Calculated properties

According to DD-PBE0, oxygen vacancy in low-density amorphous InGaZnO4 (5.53 g/cm³) (168-atom sample no. 3, Fermi level at the conduction band minimum, against ½O2) (remark: a learned potential made the glass; not checked against measurements; corrected for the glass's own relaxation) has an E_form,min + E_mig (long-range), charge +2 of 4.77 eV.
At the HSE06 (relaxed in HSE06) level, interstitial H in a non-crystalline In-Ga-Zn mixed oxide (In:Ga:Zn = 2:1:3 by moles of metal) (162-atom sample no. 1, Fermi level at the conduction band minimum, against ½H2) (remark: a learned potential made the glass; the activation energy is too high, to judge by measurements) shows an E_form,min + E_mig (long-range), charge +1 of 0.13 eV.
At the HISS level, an O vacancy in amorphous In-Ga-Zn oxide (In:Ga:Zn = 3:1:1) (168-atom sample no. 7, Fermi level at the conduction band minimum, against ½O2) (remark: a learned potential made the glass; not checked against measurements; corrected for the glass's own relaxation) shows an E_form,min + E_mig (long-range), charge +2 of 3.50 eV.
At the r2SCAN meta-GGA level, O vacancy in amorphous In–Ga–Zn–O with a cation ratio In:Ga:Zn of 1:4:1 (174-atom sample no. 3, Fermi level at the conduction band minimum, against ½O2) (remark: a learned potential made the glass; not checked against measurements) shows an E_form,min + E_mig (long-range), charge +2 of 4.27 eV.
According to r2SCAN meta-GGA, interstitial H in amorphous In-Ga-Zn oxide (In:Ga:Zn = 1:1:4) (156-atom sample no. 1, Fermi level at the conduction band minimum, against ½H2) (remark: a learned potential made the glass; the activation energy is too high, to judge by measurements) has an E_form,min + E_mig (long-range), charge +1 of 0.11 eV.
According to HSE06 (relaxed in HSE06), an O vacancy in amorphous In-Zn oxide (In:Zn = 1:1) (162-atom sample no. 3, Fermi level at the conduction band minimum, against ½O2) (remark: a learned potential made the glass; not checked against measurements) has an E_form,min + E_mig (long-range), charge +2 of 2.32 eV.
At the DD-PBE0 level, O vacancy in amorphous Ga–Zn–O with a cation ratio Ga:Zn of 5:1 (174-atom sample no. 3, Fermi level at the conduction band minimum, against ½O2) (remark: a learned potential made the glass; not checked against measurements; corrected for the glass's own relaxation) shows an E_form,min + E_mig (long-range), charge +2 of 5.89 eV.
According to DD-PBE0, O vacancy in amorphous In–Ga–Zn–O with a cation ratio In:Ga:Zn of 1:3:2 (168-atom sample no. 4, Fermi level at the conduction band minimum, against ½O2) (remark: a learned potential made the glass; not checked against measurements; corrected for the glass's own relaxation) has an E_form,min + E_mig (long-range), charge +2 of 5.18 eV.
According to HSE06 (relaxed in HSE06), interstitial H in a non-crystalline In-Ga-Zn mixed oxide (In:Ga:Zn = 1:2:1 by moles of metal) (171-atom sample no. 3, Fermi level at the conduction band minimum, against ½H2) (remark: a learned potential made the glass; the activation energy is too high, to judge by measurements) has an E_form,min + E_mig (long-range), charge +1 of 0.62 eV.
According to HSE06 hybrid DFT, a-In-Zn-O (In:Zn = 1:5) containing an H_i defect (150-atom sample no. 3, Fermi level at the conduction band minimum, against ½H2) (remark: a learned potential made the glass; the activation energy is too high, to judge by measurements) has an E_form,min + E_mig (long-range), charge +1 of 0.13 eV.
According to HISS, interstitial H in a non-crystalline In-Ga-Zn mixed oxide (In:Ga:Zn = 1:3:6 by moles of metal) (154-atom sample no. 7, Fermi level at the conduction band minimum, against ½H2) (remark: a learned potential made the glass; the activation energy is too high, to judge by measurements) has an E_form,min + E_mig (long-range), charge +1 of 1.13 eV.
According to r2SCAN meta-GGA, a-Ga-Zn-O (Ga:Zn = 1:5) containing an H_i defect (150-atom sample no. 7, Fermi level at the conduction band minimum, against ½H2) (remark: a learned potential made the glass; the activation energy is too high, to judge by measurements) has an E_form,min + E_mig (long-range), charge +1 of 0.19 eV.